{"compound": "copper", "space_group": "Fm-3m", "system": "in biaxial tension in (110), equal strains in the plane, free along its normal", "method": "DFT (PBEsol)", "remark": "not checked against measurements; in r2SCAN an instability sets in before the peak", "ideal biaxial strength (first peak of the true stress) [GPa]": 25.9, "engineering biaxial strain at the peak stress [%]": 20}
{"compound": "aluminum nitride", "space_group": "P6_3mc", "system": "wurtzite structure, in biaxial tension in (10-10), equal strains in the plane, free along its normal", "method": "RPBE", "remark": "not checked against measurements", "ideal biaxial strength (first peak of the true stress) [GPa]": 34.9, "engineering biaxial strain at the peak stress [%]": 16}
{"compound": "gallium oxide", "space_group": "C2/m", "system": "β-gallia-type structure, axes b < c < a, β = 104°, in biaxial tension in (100), equal strains in the plane, free along its normal", "method": "RPBE", "remark": "not checked against measurements; in r2SCAN an instability sets in before the peak", "ideal biaxial strength (first peak of the true stress) [GPa]": 9.83, "engineering biaxial strain at the peak stress [%]": 6.8}
{"compound": "tantalum", "space_group": "Im-3m", "system": "in biaxial tension in (100), equal strains in the plane, free along its normal", "method": "DFT (r2SCAN)", "remark": "not checked against measurements; the functionals may not fail in the same way", "ideal biaxial strength (first peak of the true stress) [GPa]": 6.43, "engineering biaxial strain at the peak stress [%]": 3.5, "ratio of the ideal strength to the biaxial modulus": 0.028}
{"compound": "NiSi", "space_group": "Pnma", "system": "MnP-type structure, axes b < a < c, in biaxial tension in (010), equal strains in the plane, free along its normal", "method": "RPBE", "remark": "not checked against measurements; the functionals may not fail in the same way; not well converged with the k-mesh, so an early peak may not be real", "ideal biaxial strength (first peak of the true stress) [GPa]": 1.86, "engineering biaxial strain at the peak stress [%]": 1.7}
{"compound": "hafnium oxide", "space_group": "P2_1/c", "system": "baddeleyite structure, axes a < b < c, β = 100°, in biaxial tension in (001), equal strains in the plane, free along its normal", "method": "RPBE", "remark": "not checked against measurements; the crystal gives way abruptly", "ideal biaxial strength (first peak of the true stress) [GPa]": 11.1, "engineering biaxial strain at the peak stress [%]": 3.8}
{"compound": "LiTaO3", "space_group": "R3c", "system": "LiNbO3-type structure, in biaxial tension in (10-10), equal strains in the plane, free along its normal", "method": "DFT (PBEsol)", "remark": "not checked against measurements; in r2SCAN an instability sets in before the peak", "ideal biaxial strength (first peak of the true stress) [GPa]": 12.9, "engineering biaxial strain at the peak stress [%]": 8}
{"compound": "silica", "space_group": "P3_121", "system": "α-quartz structure, in biaxial tension in (10-10), equal strains in the plane, free along its normal", "method": "DFT (r2SCAN)", "remark": "not checked against measurements; the crystal gives way abruptly", "ideal biaxial strength (first peak of the true stress) [GPa]": 35.5, "engineering biaxial strain at the peak stress [%]": 22.5}